{"compound": "InGa5", "space_group": "P4/mmm, tetragonal", "method": "DFT (r2SCAN)", "σ_abs/V for a small spherical nanoparticle in water at λ = 400–700 nm [μm²/μm³]": 2.0, "σ_abs/V for a small spherical nanoparticle in water at λ = 700–1350 nm [μm²/μm³]": 0.69}
{"compound": "Cu2AsS4", "space_group": "I-42m", "method": "DFT (r2SCAN)", "σ_abs/V for a small spherical nanoparticle in water at λ = 400–700 nm [μm²/μm³]": 8.8, "σ_abs/V for a small spherical nanoparticle in water at λ = 700–1350 nm [μm²/μm³]": 11}
{"compound": "ScZr3C4", "space_group": "P2/c, monoclinic", "method": "DFT (r2SCAN)", "σ_abs/V for a small spherical nanoparticle in water at λ = 400–700 nm [μm²/μm³]": 23, "σ_abs/V for a small spherical nanoparticle in water at λ = 700–1350 nm [μm²/μm³]": 7.8}
{"compound": "LaScAu2Ga2", "space_group": "P-3m1, trigonal", "method": "DFT (r2SCAN)", "σ_abs/V for a small spherical nanoparticle in water at λ = 400–700 nm [μm²/μm³]": 18, "σ_abs/V for a small spherical nanoparticle in water at λ = 700–1350 nm [μm²/μm³]": 5.8}
{"compound": "Y2RuAu", "space_group": "Fm-3m, cubic", "method": "DFT (r2SCAN)", "σ_abs/V for a small spherical nanoparticle in water at λ = 400–700 nm [μm²/μm³]": 21, "σ_abs/V for a small spherical nanoparticle in water at λ = 700–1350 nm [μm²/μm³]": 6.2}
{"compound": "CaAg2Au4Ge", "space_group": "R-3m, rhombohedral", "method": "DFT (r2SCAN)", "σ_abs/V for a small spherical nanoparticle in water at λ = 400–700 nm [μm²/μm³]": 16, "σ_abs/V for a small spherical nanoparticle in water at λ = 700–1350 nm [μm²/μm³]": 3.2}
{"compound": "AgNi5Te8", "space_group": "F-43m, cubic", "method": "DFT (r2SCAN)", "σ_abs/V for a small spherical nanoparticle in water at λ = 400–700 nm [μm²/μm³]": 25, "σ_abs/V for a small spherical nanoparticle in water at λ = 700–1350 nm [μm²/μm³]": 6.7}
{"compound": "Ca2Pd3As5", "space_group": "Ibam, orthorhombic", "method": "DFT (r2SCAN)", "σ_abs/V for a small spherical nanoparticle in water at λ = 400–700 nm [μm²/μm³]": 18, "σ_abs/V for a small spherical nanoparticle in water at λ = 700–1350 nm [μm²/μm³]": 5.4}
{"compound": "Nb12PtZn3", "space_group": "Pmmm", "method": "DFT (r2SCAN)", "σ_abs/V for a small spherical nanoparticle in water at λ = 400–700 nm [μm²/μm³]": 11, "σ_abs/V for a small spherical nanoparticle in water at λ = 700–1350 nm [μm²/μm³]": 3.4}
{"compound": "La6Ge2PS3", "space_group": "C2/m", "method": "r2SCAN+rVV10", "σ_abs/V for a small spherical nanoparticle in water at λ = 400–700 nm [μm²/μm³]": 14, "σ_abs/V for a small spherical nanoparticle in water at λ = 700–1350 nm [μm²/μm³]": 8.4}
{"compound": "Hf3Fe2Ir", "space_group": "P4/mmm", "method": "DFT (r2SCAN)", "σ_abs/V for a small spherical nanoparticle in water at λ = 400–700 nm [μm²/μm³]": 12, "σ_abs/V for a small spherical nanoparticle in water at λ = 700–1350 nm [μm²/μm³]": 5.7}
{"compound": "Zr4Ni3Rh", "space_group": "Pmm2", "method": "DFT (r2SCAN)", "σ_abs/V for a small spherical nanoparticle in water at λ = 400–700 nm [μm²/μm³]": 13, "σ_abs/V for a small spherical nanoparticle in water at λ = 700–1350 nm [μm²/μm³]": 4.8}
{"compound": "Sr3Pt2Cu4", "space_group": "C2/m", "method": "DFT (r2SCAN)", "σ_abs/V for a small spherical nanoparticle in water at λ = 400–700 nm [μm²/μm³]": 17, "σ_abs/V for a small spherical nanoparticle in water at λ = 700–1350 nm [μm²/μm³]": 11}
{"compound": "Hf6P2S", "space_group": "C2/m", "method": "DFT (r2SCAN)", "σ_abs/V for a small spherical nanoparticle in water at λ = 400–700 nm [μm²/μm³]": 15, "σ_abs/V for a small spherical nanoparticle in water at λ = 700–1350 nm [μm²/μm³]": 4.7}
{"compound": "MgPd3Sn3", "space_group": "R-3, rhombohedral", "method": "DFT (r2SCAN)", "σ_abs/V for a small spherical nanoparticle in water at λ = 400–700 nm [μm²/μm³]": 15, "σ_abs/V for a small spherical nanoparticle in water at λ = 700–1350 nm [μm²/μm³]": 7.3}
{"compound": "ScTiNiCu", "space_group": "F-43m, cubic", "method": "DFT (r2SCAN)", "σ_abs/V for a small spherical nanoparticle in water at λ = 400–700 nm [μm²/μm³]": 18, "σ_abs/V for a small spherical nanoparticle in water at λ = 700–1350 nm [μm²/μm³]": 8.3}